Q: What does HSE06+rVV10 on r²SCAN+rVV10 geometries give for one Hf atom on a free-standing 1H-MoSe2 monolayer with an Se tetravacancy, two adjacent sites vacant in both the top and bottom faces (landing site, 77 atoms in the sheet supercell)?
A: The HOMO level, with the atom-side vacuum level as zero is -5.32 eV and the E_LUMO − E_vac (atom side) is -4.48 eV.